First-principles data

[DD-PBE0] N on O's site in amorphous In-Ga-Zn oxide (In:Ga:Zn = 4:1:1), at an O site originally bonded to In at 2.12 Å, In at 2.15 Å, In at 2.17 Å, In at 2.20 Å (remark: a learned potential made the glass; not checked against measurements, and a related check on crystals missed; a single hole may be bound too weakly; one site in one model): effective correlation energy U = -0.65 eV
[r2SCAN] amorphous In-Ga oxide (In:Ga = 1:5), O atom (bonded to 3 Ga at 1.84 to 1.97 Å), defect-free, quenched sample 1 (remark: such values missed their lab check; a learned potential made the glass): quadrupole coupling C_Q of ¹⁷O = 4.73 MHz, field-gradient asymmetry η = 0.36
[LAK on r2SCAN geometries] amorphous In-Ga-Zn oxide (In:Ga:Zn = 1:3:2), O atom (bonded to 2 In and 1 Ga at 1.82 to 2.09 Å), defect-free, quenched sample 3 (remark: such values missed their lab check; a learned potential made the glass): quadrupole coupling C_Q of ¹⁷O = 3.88 MHz
[transition-state theory on rev-vdW-DF2//r2SCAN+rVV10] clean ruthenium (0001) surface, reaction HfCp(NMe2)3 → Hf(C5H5)(NMe2)2* + NMe2* (HfCp(NMe2)3 = (cyclopentadienyl)tris(dimethylamido)hafnium) at a full inhibitor layer of trimethoxy(propyl)silane (bound by Si(nPr)(OMe)3 → SiC6H15O3* + ½ H2; 1.9 per nm²), supercell area 1.57 nm², p_gas = 10 Pa (remark: not checked against measurements; the inhibitors move aside, over an unknown barrier; with estimated vibrations): log10 of the rate constant of the reaction from the adsorbed state in s⁻¹ (250 °C) = -18.2
[HSE06] SiO2/4H-SiC (polar faces, model 3), C atom (bonded to 4 Si at 1.88 to 2.02 Å; 2.0 Å from the defect's centre; 1.2 Å into the 4H-SiC from the interface at the Si face (0001) of 4H-SiC) at a Si dangling bond (backed by three C) (charge -1; 0.4 Å into the 4H-SiC from the interface at the Si face (0001) of 4H-SiC) in a stack (remark: one small model of the interface): intrinsic-atomic-orbital (IAO) charge of C (ground state) = -1.03 e
[HSE06 on r2SCAN geometries] a-In–Ga–Zn–O with cation ratio In:Ga:Zn = 10:1:1, O atom (neighbours In at 2.11 Å (which has 3 O), In at 2.19 Å (6 O), In at 2.21 Å (6 O), In at 2.33 Å (6 O); 3.4 Å from the defect) at an O vacancy (charge +1; the missing O was bonded to 3 In and 1 Zn; nearest metals In at 2.2 Å, In at 2.2 Å, Zn at 2.7 Å, In at 2.8 Å and Zn at 3.7 Å) (remark: not checked against measurements; a learned potential made the glass; this form is never the stable one in HSE06): isotropic ¹⁷O hyperfine coupling = -36.3 MHz, principal ¹⁷O hyperfine value (smallest in size) = -26.0 MHz, principal ¹⁷O hyperfine value (middle in size) = -26.2 MHz, principal ¹⁷O hyperfine value (largest in size) = -56.6 MHz
[PBE0-D3(BJ)/SMD//B3LYP-D4 with no outer waters] aqueous conversion of [Ga(C2H3O2)(OH)(H2O)4]⁺ (octahedral, singlet, ligand bound by 1 carboxyl O) to [Ga(C2H3O2)(OH)(H2O)3]⁺ (octahedral, singlet, ligand bound by 2 carboxyl O), balanced by liquid water; ligand, in any protonation state: acetate (remark: not checked against measurements): standard Gibbs energy change at 25 °C = 2.3 kJ/mol
[r2SCAN ΔSCF on r2SCAN+rVV10 geometries] (101)-oriented α-cristobalite SiO2 with a single-silanol surface concentration of 4.9 × 10¹⁴ cm⁻², Br atom (bonded to Al) of intact adsorbed AlBr3, surface coverage 0.61 nm⁻² (remark: not checked against measurements): core-level Br 3d5/2 binding-energy shift (relative to Br bonded to Al in gaseous AlBr3) = -1.54 eV, initial-state part of the Br 3d5/2 shift (relative to Br bonded to Al in gaseous AlBr3) = -1.01 eV, final-state (screening) part of the Br 3d5/2 shift (relative to Br bonded to Al in gaseous AlBr3) = -0.53 eV
[PBEsol] perovskite phase of PbTiO3, pseudomorphic (001) layer, equibiaxial strain -2%, crystal symmetry P4mm (remark: not checked against measurements): lowest zone-center optical phonon (20-atom cell, no LO-TO splitting) = 49 cm-1, highest zone-center optical phonon (20-atom cell, no LO-TO splitting) = 818 cm-1
[r2SCAN] amorphous InGaZnO4, O atom (bonded to 2 Ga and 1 Zn; to 1 In, 2 Ga and 1 Zn without the defect; 2.47 Å from the defect) at an O vacancy (charge +2; the missing O was bonded to 2 Ga and 1 Zn; nearest metals Ga at 2.3 Å, Zn at 2.4 Å, Ga at 2.4 Å, Ga at 3.1 Å and In at 3.5 Å) (remark: not checked against measurements; a learned potential made the glass; without the cell's charged background, about 0.2 eV higher per unit of positive charge; with the core hole its sign may differ): initial-state O 1s binding-energy shift (relative to its element's mean in the defect-free film) = 0.59 eV, initial-state O 1s binding-energy shift (relative to the same atom without the defect) = 0.26 eV
[ωB97X-D3(BJ)] gaseous Hf(MeCp)Me⁻, doublet, anion of: methyl(methylcyclopentadienyl)hafnium: Hirshfeld charge on the Hf atom = 0.02 e, Hirshfeld charge on the methylcyclopentadienyl ligand = -0.58 e, Hirshfeld charge on the methyl ligand = -0.44 e, Hirshfeld spin population on the Hf atom = 0.77, Hirshfeld spin population on the methylcyclopentadienyl ligand = 0.23, Hirshfeld spin population on the methyl ligand = 0.00
[optB88-vdW//r2SCAN+rVV10] bare Cu(111), reaction C2F3O2* → CF3* + CO2 at a full inhibitor layer of CF3COOH (bound by CF3COOH → C2O2F3* + ½ H2; 6.1 per nm²), 1.48 nm² cell (remark: r2SCAN+rVV10 missed its lab check on layers' densities and losses; other bonds change too): activation barrier = 2.71 eV, reaction energy (to the separated products) = 1.00 eV
[r2SCAN+rVV10 with PBEsol's Born charges and ε∞] rutile TiO2 with 2 Al_Ti and 1 V_O per 16-f.u. cell, lowest arrangement found, (110) film at -1% biaxial strain, space group Fmm2, the ideal rutile cell's axes a ≤ b, single domain at 0 K and fixed strain (remark: this method missed its lab check; the rutile cell can't hold a distortion that may lower it; functionals disagree on how polar it is; for one orientation of the dopants; seems to include a switch that may be irreversible; the cell is polar, so this may be a frozen ferroelectric's response; undoped rutile TiO2 comes out much too soft): permittivity between fields of ±1 MV/cm (normal to the film) = 131, polarization induced by 1 MV/cm (normal to the film, in the stiffer sense) = 5.97 μC/cm², energy density stored at 1 MV/cm (normal to the film, in the stiffer sense) = 2.62 J/cm³
[r2SCAN + transition-state theory with a kT/h prefactor] oxygen vacancy near the a-HfO2/a-In3GaZn2O8 interface, 5.1 Å into the amorphous HfO2 from interface 1, total charge +2, reaction: H in the O vacancy + H on a nearby anion → the vacancy + H2 (remark: one path at one site in one model; the reactants have a lower arrangement; not checked against measurements): log10 of the zero-point-corrected forward rate per second (at 125 °C) = 8.5, log10 of the zero-point-corrected forward rate per second (at 400 °C) = 10.5
[LDA] La,Nb-codoped polar orthorhombic ZrO2 (Pca2₁) with 6.25% La and 6.25% Nb on the cation sites, fully relaxed (zero stress), one Zr28La2Nb2O64 SQS realization, single ferroelectric domain, Voigt axes 1 ∥ long lattice vector and 3 ∥ P counted from fluorite (remark: not checked against measurements): piezoelectric constant e33 = -2.06 C/m², piezoelectric constant e31 = -1.43 C/m², piezoelectric constant e32 = -1.70 C/m², piezoelectric constant e15 = -0.19 C/m², piezoelectric constant e24 = 0.85 C/m²
[ωB97M-V//r2SCAN+rVV10] SiH4 on clean amorphous Al2O3, not dissociated, surface concentration 0.90E14 cm-2 (remark: not checked against measurements; one small patch, and a learned potential made the glass; at best metastable, as a reacted form is lower in r2SCAN+rVV10): adsorption energy (negative if bound) = -0.41 eV
[PBE0-D3(BJ)//ωB97X-D3(BJ)] gas-phase ReOF4 fragmenting into ReOF3 and atomic fluorine (remark: not checked against measurements): bond dissociation energy at 0 K = 4.64 eV
[HSE06] missing germanium atom near the interface of pseudomorphic Si0.5Ge0.5 on Si(001), at a depth of 4.9 Å in the Si0.5Ge0.5 from interface 1, with 2 Ge + 2 Si as nearest neighbors (remark: one site in one model): net spin moment (charge state 0) = 0.00 μB, shortest distance across the vacancy, Si-Ge (charge state 0) = 2.84 Å
[rev-vdW-DF2//PBE0-D3(BJ)] the gas-phase reaction CH3NC(CH3)NCH2 → CH3C(N)NCH2 + CH3 (remark: not checked against measurements): reaction enthalpy at 298 K = 317.9 kJ/mol
[RPBE on rescaled r2SCAN geometries] Ta in Im-3m (remark: not checked against measurements): bulk ballistic conductance per area at 300 K (along [111]) = 1.69 ×10¹⁵ S/m²
[HSE06 on r2SCAN geometries] a-In–Ga–Zn–O with cation ratio In:Ga:Zn = 3:1:2, O atom (bonded to 3 In and 1 Zn at 2.14 to 2.20 Å), pristine, quenched model 6 (remark: such values missed their lab check; a learned potential made the glass): quadrupole coupling C_Q of ¹⁷O = -1.52 MHz
[r2SCAN ΔSCF] a-In–Ga–Zn–O with cation ratio In:Ga:Zn = 3:1:1, O atom (neighbours Ga at 1.81 Å (which has 5 O), In at 2.13 Å (6 O), In at 2.18 Å (6 O)), pristine, quenched model 1 (remark: not checked against measurements; a learned potential made the glass): core-level O 1s binding-energy shift (relative to its element's mean in the defect-free film) = -0.04 eV
[ωB97M-V//ωB97X-D3(BJ)] gaseous HfCl2(OMe), name: dichloro(methoxo)hafnium: Hf 5d share of the extra electron's orbital in the relaxed anion = 47 %, Hf 6s share of the extra electron's orbital in the relaxed anion = 45 %, share of the extra electron's orbital in the relaxed anion that lies outside the free atoms' occupied shells = 7 %, root-mean-square radius of the extra electron's orbital in the relaxed anion = 2.1 Å
[PBEsol ΔSCF on r2SCAN+rVV10 geometries] Si(100)-(2×1), with one F on each dimer atom, N atom (bonded to 2 H and N; donating an H bond to F) of intact adsorbed N2H4, coverage 0.85 per nm²: core-level N 1s binding energy (from the vacuum level of the adsorbate-free surface, calibrated to one measured line) = 406.30 eV
[optB88-vdW//rev-vdW-DF2] CH3C(CH)O on Rh(111) (remark: the same calculation in rev-vdW-DF2 missed its lab check): formation energy (against CH4(g), H2O(g) and H2(g)) = 2.36 eV
[r2SCAN + Landauer transport] Σ77 (645)[11-2] symmetric tilt grain boundary in bcc Mo (remark: this method missed its lab check; may not be converged): specific resistance = 0.791 fΩ m², mean electron reflection probability = 48.8 %, Landauer conductance per area = 0.6167 ×10¹⁵ S/m²
[transition-state theory on r2SCAN+rVV10] a-SiOC (9 at.% C, H-free, Si42C10O64 supercell), reaction Si-C + NH3 → Si-NH2 + H-C of one molecule with one Si-C bond, for a single site chosen for its low-energy transition state, bond length 2.05 Å, the Si under attack bound to 2 O and 2 C and the departing C to 4 Si, Si–C–Si angles to the bond 100°, 101° and 113° (remark: not checked against measurements; the glass is a bond-switching model; may be several orders of magnitude too high; no tunnelling or back reaction): log10 of the rate constant in s⁻¹ (once the molecule is beside the bond, 25 °C) = -1.8, log10 of the rate per bond in s⁻¹ (in equilibrium with the gas at 1 bar, 25 °C) = -1.8
[scalar-relativistic CCSD(T)] an isolated pair of neutral V and Ag atoms, lowest electronic state found, spin-unrestricted (remark: unlike r2SCAN's): net number of unpaired spins (0.6 Å apart) = 4
[r2SCAN+rVV10//rev-vdW-DF2] surface reaction NO(ads) → N(ads) + O(ads) on Si-terminated t-MoSi2(112), t = tetragonal (remark: not checked against measurements; the surface itself rearranges): reaction energy (each species adsorbed separately) = -2.84 eV
[PBEsol + Boltzmann transport with a constant mean free path] CsCl-type ScRh, geometry optimized at the r²SCAN level (remark: the same calculation in r2SCAN missed its lab check): ordinary weak-field Hall coefficient at 295 K (negative if electron-like) = 1.27 ×10⁻¹⁰ m³/C
[ωB97X-D3(BJ)] saddle point on the gas-phase reaction path from Si(CH3)3(OCH3) + Si(OOH)(OSiH3)3 to Si(CH3)3(OOSi(OSiH3)3) + CH3OH, singlet path; second reactant: a molecular model of a hydroperoxide; surface modeled: silica: H-O distance (forming bond) = 1.01 Å, H-O Mayer bond order (forming bond) = 0.78
[unimolecular rate theory on r2SCAN-D4//PBE0-D3(BJ)] gaseous CH3NHCHCH2, 10 Pa in a N2 background of 100 Pa (remark: the same calculation in ωB97M-V missed its lab check on main-group rates; faster routes may be missing): log10 of an upper bound on the total one-step unimolecular decomposition rate in s⁻¹ (100 °C) = -18.9, log10 of an upper bound on the total one-step unimolecular decomposition rate in s⁻¹ (200 °C) = -11.1, log10 of an upper bound on the total one-step unimolecular decomposition rate in s⁻¹ (300 °C) = -6.2, log10 of an upper bound on the total one-step unimolecular decomposition rate in s⁻¹ (400 °C) = -2.8, temperature at which an upper bound on the total one-step unimolecular decomposition rate reaches 0.01 s⁻¹ = 435 °C